Simulation summary

compound  case  functional  remark  Bader atomic charge q(N) in the electronic ground state [e]  net Bader charge of the core-ionized nitrogen atom, core-hole charge included [e]
β-Si3N4(0001) termination carrying 6.0 NH2 + 6.0 NH per nm²  surface N atom (bonded to H and Si, and to Si of the adsorbate; donating an H bond to N; level with the adsorbate-free surface's top heavy atom) beside the adsorbed product of the step N-H* + SiH2I2 → N-SiH2I* + HI, surface concentration Γ = 0.67 nm⁻²  r2SCAN on r2SCAN+rVV10 geometries  the product may have lower forms  -2.04  -1.61